Calculated properties

According to r2SCAN, the (100) surface of RbAu3Cd5 [Cmcm] has an E_vac − EF of 3.75 eV. According to r2SCAN, Hf3Zr5N8 [R-3m] has an atomic volume of 11.9 Å³ per atom.